Within HSE06+D3, InGa2N3 in Cmc21 is found to have a calculated smallest direct gap of 2.33 eV, a calculated energy gap including spin-orbit interaction of 2.33 eV, a mass per unit volume of 6.67 g/cc and a formation energy ΔE_cp relative to the most competing phases of 13 meV atom⁻¹.

Within r2SCAN, MgSn2O5 in Cmcm is found to have an elongation of the crystal's equilibrium form of 1.05, a flatness of the equilibrium crystal shape of 1.44, a percentage of total facet area from the dominant form in the equilibrium morphology of 52 %, a surface energy weighted by Wulff facet area fractions of 1.09 J m⁻², an energy of formation for a particle 5 nanometres in size of -1.971 eV atom⁻¹ and a sphericity of the equilibrium crystal shape of 0.87.